Calculated properties

HSE06 hybrid DFT predicts that RbNa2MnCl6 (space group P1) has a calculated minimum vertical gap between the valence and conduction bands of 1.79 eV.
r2SCAN meta-GGA gives Ca₂Ge₄Ir₃Mg (space group P4̄m2) a real part of the dielectric function at 633 nm of -8.3 and an ε″(633 nm) of 9.4.
r2SCAN+rVV10 gives GeP (space group Cmc21) a m_h* (DOS) of 1.1 m_e, a valence band effective density of states N_v at 300 K of 2.7e+19 cm^-3 and an energy separation between the two highest valence bands of 0.28 eV.
r2SCAN+rVV10 predicts that C₁₄H₁₆N₂O₈Zn (space group P1̄) has an electron effective mass of 2.10 m_e.
r2SCAN+rVV10 gives C10H6CrO5 (space group P-1) a C45 of -1.2 GPa, a C46 of 0.9 GPa and a C56 of 1.1 GPa.
r2SCAN meta-GGA gives As₃Ca₂GaNi₄ (space group P4̄m2) a mean energy of the filled arsenic 4s states measured from the Fermi level of -11.89 eV, a per-atom electron population of the occupied As(4p) states of 4.1 and a mean energy of the filled arsenic 4p states measured from the Fermi level of -4.13 eV.
r2SCAN meta-GGA predicts that Ba₈P₂Pd (space group C2/m) has a per-atom electron population of the occupied Ba(5p) states of 6.0, a mean energy of the filled barium 5p states measured from the Fermi level of -14.43 eV, a per-atom electron population of the occupied Pd(4d) states of 9.7, a mean energy of the filled palladium 4d states measured from the Fermi level of -2.73 eV, a per-atom electron population of the occupied P(3p) states of 5.0 and a mean energy of the filled phosphorus 3p states measured from the Fermi level of -1.80 eV.
r2SCAN+rVV10 predicts that Au₃Bi₈Ni (space group R3̄) has a real part of the dielectric function at 633 nm of -13 and an ε″(633 nm) of 31.
r2SCAN meta-GGA gives Ca₂In₂Ni (space group C2/m) a V_zz at the Ni nucleus of 0.62 ×10²¹ V/m², a nickel electric field gradient (EFG) asymmetry parameter of 0.55, a magnitude of e²qQ/h at the Ni site of 2.43 MHz and a position of the highest-frequency peak in the nickel NQR spectrum of 1.28 MHz.
r2SCAN meta-GGA predicts that Ca3Au4Bi (space group R-3m) has a partial DOS of Ca 3d states at E_F per eV and Ca atom of 0.31, a partial DOS of Au 5d states at E_F per eV and Au atom of 0.053, a partial DOS of Bi 6s states at E_F per eV and Bi atom of 0.038 and a partial DOS of Bi 6p states at E_F per eV and Bi atom of 0.81.
r2SCAN meta-GGA gives BCCoY (space group P4/nmm) a plasma frequency of 3.40 eV, an RMS Fermi velocity of 3.12 ×10⁵ m/s, an electrical resistivity times electron MFP of 15.3 ×10⁻¹⁶ Ω m², a smallest principal plasma frequency of 1.60 eV, an ω_p,max of 4.01 eV and a product of bulk resistivity and mean free path (ρ_0λ) along the optimal axis of 11.2 ×10⁻¹⁶ Ω m².
r2SCAN meta-GGA gives Cu₂Se₄SiSr (space group I222) a distance between the nearest silicon and selenium atoms of 2.29 Å, a distance between the nearest copper and selenium atoms of 2.33 Å and a distance between the nearest strontium and selenium atoms of 3.28 Å.
r2SCAN meta-GGA predicts that AsCl₂Pr₃S₅ (space group Cc) has a C11 of 87.5 GPa, a C12 of 40.5 GPa, a C13 of 34.1 GPa, a C22 of 92.3 GPa, a C23 of 43.5 GPa and a C33 of 95.1 GPa.
r2SCAN+rVV10 gives CoN₂Se₂ (space group C2/m) (remark: elastically unstable) a C46 of 2.5 GPa.
r2SCAN meta-GGA gives Al₄Ba₃Pd₄ (space group Immm) a mean atoms-in-molecules (AIM) charge on Ba of 1.15 e, a mean atoms-in-molecules (AIM) charge on Pd of -1.67 e and a mean atoms-in-molecules (AIM) charge on Al of 0.80 e.
r2SCAN+rVV10 predicts that Y6SnGe2Se3 (space group C2/m) has a per-atom electron population of the occupied Y(4d) states of 2.0, a mean energy of the filled yttrium 4d states measured from the Fermi level of -2.61 eV, a per-atom electron population of the occupied Sn(5s) states of 1.3, a mean energy of the filled tin 5s states measured from the Fermi level of -7.09 eV, a per-atom electron population of the occupied Sn(5p) states of 3.2 and a mean energy of the filled tin 5p states measured from the Fermi level of -1.40 eV.
r2SCAN+rVV10 predicts that HgPu₃Rb₄S₈ (space group R3̄m) has a distance between the nearest plutonium and sulfur atoms of 2.77 Å, a distance between the nearest mercury and sulfur atoms of 2.82 Å and a distance between the nearest rubidium and sulfur atoms of 3.29 Å.
r2SCAN meta-GGA gives F₆NaPdRb (space group P312) an electron effective mass of 25.00 m_e.
r2SCAN meta-GGA predicts that HfNiRhZn (space group F4̄3m) has an ε_2 at 3 eV excluding the intraband (Drude) term of 16 and an ε_2 at 5 eV excluding the intraband (Drude) term of 13.
r2SCAN meta-GGA predicts that ZrPtAuZn (space group F-43m) has an atomic volume of 17.2 Å3/atom.
r2SCAN meta-GGA gives Mg₂Ni₂Sn (space group C2/c) an ε_2 at 3 eV excluding the intraband (Drude) term of 13 and an ε_2 at 5 eV excluding the intraband (Drude) term of 6.3.
HSE06 hybrid DFT gives Ag₂HgSSnTe₃ (space group Cm) a calculated minimum vertical gap between the valence and conduction bands of 0.56 eV, a calculated fundamental gap including spin–orbit effects of 0.40 eV and a calculated lowest direct energy gap with spin–orbit effects of 0.42 eV.
r2SCAN meta-GGA gives Ba2BiVO6 (space group Cmc21) a C11 of 97.8 GPa, a C12 of 19.8 GPa, a C13 of 43.3 GPa, a C22 of 44.4 GPa, a C23 of 28.7 GPa and a C33 of 111 GPa.
r2SCAN meta-GGA predicts that F₆K₂Y (space group P6̄2m) has a saturation magnetisation μ_0M_s of 0.087 T and a spin polarisation at the Fermi level of -100 %.